crystal & case & method & remark & ⁴³Ca Fermi contact coupling [MHz] & anisotropic ⁴³Ca hyperfine constant b (A∥ = a + 2b) [MHz] \\
\hline
corundum (Al$_{2}$O$_{3}$) & F dopant on an O site paired with a Ca dopant on an Al site, charge +2, spin 1, about C1 symmetry, nucleus: Ca with 1 F at 2.10 Å and 5 O at 2.14 to 2.28 Å, part of the defect, 4.06 Å from the atom with the most spin & DD-PBE0 on HSE06 geometries & the isotropic part lacks core polarization & -12.9 & 1.60 \\
monoclinic HfO$_{2}$ & Si dopant on a Hf site paired with a Ca dopant on a Hf site, charge -1, spin 1/2, about C1 symmetry, nucleus: Ca with 7 O at 2.19 to 2.78 Å, part of the defect, 2.78 Å from the atom with the most spin & DD-PBE0 on HSE06 geometries & this charge is never the stable one; the isotropic part lacks core polarization & -1.49 & -0.44 \\
monoclinic Ga$_{2}$O$_{3}$ & Ga monovacancy paired with a Ca dopant on a Ga site, charge -1, spin 1/2, on the Ga site with 4 O at a mean 1.84 Å and the Ga site with 6 O at a mean 2.00 Å, about C1 symmetry, nucleus: Ca with 7 O at 2.16 to 2.83 Å, part of the defect, 2.37 Å from the atom with the most spin & r²SCAN on HSE06 geometries & the isotropic part lacks core polarization & 1.55 & -0.18 \\